Computed values

CdSr4O5 in C2/m / r2SCAN / mean bond length at the Sr site for 6-fold coordination 2.553 angstrom
Ag2ZnF5(001) surface in Cmcm, 10.6 Å slab / r2SCAN / WF 7.14 eV